the Si(SiH$_{3}$)$_{2}$(OH)-H + ClO⁻ reaction (aqueous Si-H oxidation, cluster model of Si) (3 further explicit waters, etchant at 1 mol/L, multistep oxidation) was studied in LC-ωPBE-D3(BJ)/SMD//B3LYP-D4 (remark: this method missed its lab check; the change with temperature is unreliable; only the oxidant's O transfer was searched, and its Cl transfer may be much faster), where its log10 of the pseudo-first-order Eyring rate constant per bond in s⁻¹ at 80 °C and 1 mol/L etchant equals -2.9.
Within detailed balance with unit sticking on r2SCAN+rVV10//rev-vdW-DF2, CH2CO adsorbed on Ir(100) (remark: the same calculation in rev-vdW-DF2 missed its lab check on binding energies) is found to have a common logarithm of the desorption rate coefficient k$_{des}$ in s⁻¹ at 200 °C of -10.0, a common logarithm of the desorption rate coefficient k$_{des}$ in s⁻¹ at 300 °C of -5.1 and a common logarithm of the desorption rate coefficient k$_{des}$ in s⁻¹ at 400 °C of -1.6.
A Cl atom (bonded to Ga of the surface) of reacted AlCl3 (split into AlCl2 (on Ga and O) and Cl (on Ga)) on bare (010) face of beta-Ga$_{2}$O$_{3}$ (coverage 0.73 per nm²) was studied in PBEsol ΔSCF on r2SCAN+rVV10 geometries (remark: not checked against measurements; the surface is metastable, as it has a lower form; other products may be lower), where its E$_{B}$(Cl 2p3/2) − E$_{B}$(Cl 2p3/2, Cl bonded to Al in AlCl$_{3}$ gas) equals -2.15 eV.
the reaction Ni(iPr-amd)* → Ni* + iPr-amd* on Ni/Si-terminated NiSi(010) (axes b < a < c) (iPr-amd: N,N'-diisopropylacetamidinate) was studied in harmonic transition-state theory on RPBE//rev-vdW-DF2 (remark: may include a sideways shift of the top layer, which this method favours), where its base-10 logarithm of the forward reaction rate constant in s⁻¹ at 200 °C equals -0.5, its base-10 logarithm of the forward reaction rate constant in s⁻¹ at 300 °C equals 1.9 and its base-10 logarithm of the forward reaction rate constant in s⁻¹ at 400 °C equals 3.5.
Within HSE06 on r2SCAN geometries, an O atom (bonded to 1 In and 3 Zn; to 1 In and 4 Zn without the defect; 3.05 Å from the defect) at an O vacancy holding one H (charge +1; as H on metal; the missing O was bonded to 1 In and 3 Zn; nearest metals In at 1.8 Å, Zn at 2.1 Å, Zn at 2.2 Å, Zn at 2.2 Å and In at 3.3 Å) in amorphous In-Zn oxide (In:Zn = 1:3) (remark: such values missed their lab check; a learned potential made the glass) is found to have a C_Q(¹⁷O) of 3.08 MHz.
Within r2SCAN+rVV10 on r2SCAN geometries, the recoil ejection of HfF from the surface of reconstructed amorphous HfO$_{2}$ with F (kick along the outward normal to the group HfF as a whole with ligands that it shared with its neighbours, which has 4 Hf-O, 2 Hf-F and 1 F-Hf bonds to the surface and whose Hf lies 3.49 Å below the highest atom, 1.19 nm² cell at 0 K) (remark: not checked against measurements; a learned potential made the glass) is found to have a frozen-geometry removal energy E$_{rem}$ of neutral HfF of 22.13 eV.
Be on Al's site at the threading edge (a-type) dislocation in AlN (space group P63mc) (Burgers vector 1/3⟨11-20⟩, line along [0001], glide plane (1-100), core structure: 4 ring, one defect per 10.0 Å of line) was studied in r²SCAN, where its nearest-neighbor distance of Be in bulk, q = -1 equals 1.82 Å and its Löwdin atomic charge on Be in the bulk (q = -1) equals 1.57 e.
A Ga atom (bonded to 5 O; 2.82 Å from the defect) at interstitial H (charge -1; as a hydroxyl; nearest metals Ga at 2.5 Å, In at 2.6 Å, In at 2.7 Å, Ga at 2.8 Å and In at 3.5 Å) in In-Ga-O in the amorphous phase (In:Ga at. ratio 2:1) was studied in r²SCAN (remark: such values missed their lab check; a learned potential made the glass; it may ionize in a larger cell; metals trap two of the electrons, and in HSE06 such forms are almost never as stable as charge +1; the sign means little, as η is near 1), where its ⁷¹Ga NMR quadrupolar coupling parameter C_Q equals 13.9 MHz and its quadrupole asymmetry parameter η equals 0.93.
Within r²SCAN, Zn$_{2}$SnO$_{4}$ (P$_{4122}$) doped to 1.5×10²¹ cm⁻³ with F on the O sublattice (3.12% of sites) (periodic array of neutral dopants, site beside 3 Zn and 1 Sn, at the undoped r2SCAN lattice, site symmetry 1, no spin-orbit coupling) (remark: not checked against measurements; another form is close in energy, and other methods may prefer it) is found to have a no. of mobile electrons per dopant atom of 1.
Within r2SCAN+rVV10, In_2/SiO$_{2}$(101) (α-cristobalite, 2.4 OSiMe3 nm⁻², 2.4 OH nm⁻²) (lowest form found, unreacted with the surface) (remark: this method missed its lab check; may include a change of the surface itself; an atom lies within the surface; the flat form isn't level) is found to have an E$_{b}$ = (E$_{slab}$ + n E$_{atom}$ − E$_{cluster}$/slab)/n of 0.98 eV.
Within HSE06 on r2SCAN geometries, an O atom (bonded to 3 Ga; 2.62 Å from the defect) at an O vacancy holding one H (charge -1; as H on metal; the missing O was bonded to 3 Ga; nearest metals Ga at 1.2 Å, Ga at 1.8 Å, Ga at 2.8 Å, Ga at 2.9 Å and Zn at 3.5 Å) in Ga-Zn-O in the amorphous phase (Ga:Zn at. ratio 2:1) (remark: such values missed their lab check; a learned potential made the glass; metals trap two of the electrons) is found to have a C_Q(¹⁷O) of 5.37 MHz.
Within r²SCAN, a $\mathrm{B_{Ga}}$-$\mathrm{H_{i}}$ pair in zincblende GaAs (space group F$\bar{4}$3m) (charge +1, Cs symmetry, atom: the defect's H, with 1 As and 1 Ga as neighbours) (remark: the structure may be metastable in r2SCAN) is found to have a largest eigenvalue of the on-site force-constant matrix (all other atoms held fixed) of 14.9 eV/Å², an on-site force constant along the intermediate principal axis (all other atoms fixed) of 1.19 eV/Å², a minimum principal value of the onsite force-constant tensor Φ$_{ii}$ (all other atoms clamped) of 0.59 eV/Å² and a harmonic zero-point energy difference (H minus D) of 53 meV.
An O atom (neighbours Ga at 1.86 Å (which has 4 O), Zn at 2.06 Å (5 O), In at 2.22 Å (6 O)) in amorphous InGaZnO4 (cooled at 270 K/ps) (defect-free, quenched sample 7, 1 eV broadening, energy scale calibrated to ZnO's measured peak) was studied in LAK with a full core hole on r2SCAN geometries (remark: not checked against measurements; a learned potential made the glass), where its oxygen K-edge photoabsorption cross section at peak 1 of 4 equals 1.20 Mb, its cross section at the 2nd of 4 maxima in the O K-edge NEXAFS equals 0.80 Mb, its σ$_{abs}$ at the 3rd of 4 O K-edge peaks equals 0.48 Mb and its O K-edge absorption cross section at the 4th of 4 peaks equals 0.36 Mb.
A $\mathrm{Mg_{Zr}}$-$\mathrm{Si_{Zr}}$ pair in monoclinic ZrO$_{2}$ (space group P2$_{1}$/c) (charge -1, spin 1/2, about C1 symmetry, nucleus: Mg with 7 O at 2.04 to 2.42 Å, part of the defect, 4.79 Å from the atom with the most spin) was studied in DD-PBE0 on HSE06 geometries (remark: this charge is never the stable one; the isotropic part lacks core polarization), where its ²⁵Mg Fermi contact term a$_{iso}$ equals -0.07 MHz and its ²⁵Mg axial hyperfine parameter b (A∥ = a + 2b) equals -0.09 MHz.
Within ωB97M-V/SMD//B3LYP-D4, the wet-etch step in which HF and H$_{3}$O⁺ in water jointly break the Si-O bond of the SiGe cluster model SiH(GeH$_{3}$)$_{2}$-OH (3 further explicit waters, etchant at 1 mol/L, its parts already together, associative path) (remark: this method missed its lab check; no saddle was found, so a constrained structure stands in for it) is found to have a TS2 electronic energy (Si-O bond breaks, vs. free reactants) of -54.7 kJ/mol.
A $\mathrm{Hg_{Al}}$ center in sapphire (Al$_{2}$O$_{3}$) (charge +1, spin 1, about C3 symmetry, nucleus: O with 3 Al at 1.87 to 2.03 Å and 1 Hg at 2.17 Å, 2.17 Å from the atom with the most spin, mean of 3 alike) was studied in r2SCAN on HSE06 geometries (remark: in a test radical the isotropic part was over 25% off the all-electron value), where its isotropic ¹⁷O hyperfine constant A$_{iso}$ equals -27.5 MHz and its ¹⁷O dipolar hyperfine coupling T (A∥ = a$_{iso}$ + 2T) equals -21.2 MHz.